Simulation summary

Formula	Space group	Functional	Remark	Result
Fm-3m Ca(110) on Imma Ca3GeO(121)	-	r2SCAN+rVV10 with HSE06 band edges	this method failed a lab check: a barrier's change between two metals on one substrate	n-type SBH 0.364 eV; p-type SBH 0.245 eV
Al0.0625Ga0.9375As0.375P0.625/In0.0625Al0.9375As0.125P0.875 heterojunction, strained to GaAs (110)	-	HSE06+SOC	-	CBO (In0.0625Al0.9375As0.125P0.875 relative to Al0.0625Ga0.9375As0.375P0.625) -0.285 eV; VBO (Al0.0625Ga0.9375As0.375P0.625 relative to In0.0625Al0.9375As0.125P0.875) 0.601 eV; calculated energy gap of Al0.0625Ga0.9375As0.375P0.625 1.73 eV; calculated energy gap of In0.0625Al0.9375As0.125P0.875 2.05 eV
Pd(001) in contact with KCl(110)	-	r2SCAN+rVV10	-	separation between the metal and substrate slabs 2.31 Å
GaV–Al2O3 interface	-	r2SCAN with HSE06 band edges	a learned potential made the glass; doubtful	p-type SBH 4.16 eV
rhombohedral InGaZnO4(11-20) covered by cubic TbAs(100)	-	r2SCAN+rVV10	this method failed a lab check: work of separation	separation work 1.04 J m-2
bilayer Ta2CS2	-	r2SCAN+rVV10	-	normal stiffness 79.6 GPa/nm; interlayer sliding stiffness 20.3 GPa/nm; interlayer gap measured between outermost atom centers 3.06 Å
orthorhombic Cu2CdSiS4(110) covered by hexagonal GaN(10-10)	-	r2SCAN+rVV10	-	separation work 0.862 J m-2; shortest interatomic distance across the interface 1.95 Å; dipole-induced potential shift at the interface -0.255 eV
MgZnS2	I-42d	r2SCAN	-	B0 68 GPa
R-3m NaInS2(10-11) on P63/mmc MoSe2(0001)	-	r2SCAN+rVV10	-	separation work 0.285 J m-2; shortest interatomic distance across the interface 3.01 Å; dipole-induced potential shift at the interface -0.311 eV
I4/mmm Ba2ZrO4(001) on Fd-3m Si(100)	-	r2SCAN+rVV10	-	shortest interatomic distance across the interface 1.69 Å; dipole-induced potential shift at the interface -3.75 eV
P21/m In6S7(001) on P4mm BaTiO3(210)	-	r2SCAN+rVV10	-	shortest interatomic distance across the interface 2.02 Å
monoclinic GdTaO4(001) covered by cubic Pt(110)	-	r2SCAN+rVV10	-	shortest interatomic distance across the interface 2.03 Å; dipole-induced potential shift at the interface 0.491 eV
W/GaP(001) interface	-	r2SCAN	-	interface energy 1.91 J m-2
monoclinic MgWO4(010) covered by cubic TiC(100)	-	r2SCAN+rVV10	-	shortest interatomic distance across the interface 2.34 Å; dipole-induced potential shift at the interface 0.665 eV
tetragonal CuInSe2(101) covered by tetragonal K2PtCl4(100)	-	r2SCAN+rVV10	-	separation work 0.183 J m-2; shortest interatomic distance across the interface 3.25 Å; dipole-induced potential shift at the interface -0.729 eV
TiSi2(010) [Fddd] covered by tetragonal Hf2Ge(101)	-	r2SCAN+rVV10	-	separation work 3.33 J m-2; shortest interatomic distance across the interface 2.48 Å; contact potential difference Φ(Hf2Ge) − Φ(TiSi2) -0.771 eV
In0.0625Al0.875Ga0.0625N/AlGaN (Al content 31.25%) heterojunction, strained to AlN (10−10)	-	HSE06+SOC	this method failed a lab check: barrier for holes	VBO (In0.0625Al0.875Ga0.0625N relative to Al0.3125Ga0.6875N) -0.437 eV
cubic SrTiO3(100) on top of cubic CdSe(100)	-	r2SCAN+rVV10 with HSE06 band edges	-	VBO (SrTiO3 relative to CdSe) -0.696 eV; CBO (SrTiO3 relative to CdSe) 1.25 eV
cubic LaP(100) on top of cubic InAs(100)	-	r2SCAN+rVV10 with HSE06 band edges	-	VBO (LaP relative to InAs) -0.260 eV; CBO (LaP relative to InAs) -0.476 eV
Al0.7Sn0.3O1.2N0.3 on GaN	-	r2SCAN with hybrid band edges	a learned potential made the glass; this method failed a lab check: barrier for electrons	conduction band offset (Al0.7Sn0.3O1.2N0.3 relative to GaN) 0.0830 eV
MoTeSe on Mo0.75W0.25Te2	-	HSE06 with r2SCAN's spin-orbit shift	-	calculated energy gap of Mo0.75W0.25Te2 1.33 eV; calculated energy gap of MoTeSe 1.59 eV
Cu in Al at 600 K	-	r2SCAN	-	segregation free energy at grain boundaries (ΔF_seg) -0.311 eV; minimum segregation energy -0.585 eV; misfit volume ΔV -5.44 Å^3
IrO2/CdSe(0001) interface	-	r2SCAN with HSE06 band edges	this method failed a lab check: a barrier's change between two contacts on one III–V crystal; this method failed a lab check: a barrier's change between two nitrides or other such compounds on Si or Ge	n-type SBH 0.175 eV; p-type SBH 1.24 eV
C2/c BiO2(001) on I4/mmm CaO2(001), fit 2	-	r2SCAN+rVV10	-	separation work 0.671 J m-2; shortest interatomic distance across the interface 2.23 Å; dipole-induced potential shift at the interface 0.730 eV